Computed values

orthorhombic Ti3GaAl2 (Cmmm, #65) / r2SCAN meta-GGA / volume-specific absorption cross-section σ_abs/V of a small sphere in H₂O (400–700 nm): 16 μm²/μm³ / volume-specific absorption cross-section σ_abs/V of a small sphere in H₂O (700–1350 nm): 7.0 μm²/μm³
La6As2P3S (C2/m) / r2SCAN+rVV10 / volume-specific absorption cross-section σ_abs/V of a small sphere in H₂O (400–700 nm): 10 μm²/μm³ / volume-specific absorption cross-section σ_abs/V of a small sphere in H₂O (700–1350 nm): 3.1 μm²/μm³